- Tl2ZnB2O5 (P1): r2SCAN meta-GGA crystallographic density Dx 5.92 g/cm³, cohesive energy per atom 5.09 eV atom⁻¹
- Hf5PbSnB8 (hafnium lead tin boride) (P-6m2): r2SCAN meta-GGA crystallographic density Dx 11.32 g/cm³, E_hull (compound itself excluded from the hull) 32 meV per atom, cohesive energy per atom 6.71 eV atom⁻¹, electronic DOS g(EF) 0.17 per eV per atom
- BaSr2Fe2N4 (barium strontium iron nitride) (P-1): r2SCAN meta-GGA crystallographic density Dx 4.82 g/cm³, cohesive energy per atom 4.47 eV atom⁻¹
- α-beryllium nitride: r2SCAN meta-GGA crystallographic density Dx 2.74 g/cm³, E_hull (compound itself excluded from the hull) -1212 meV per atom, cohesive energy per atom 5.41 eV atom⁻¹; vs lab value: density = 2.71 g/cm³ (α, cubic, theoretical)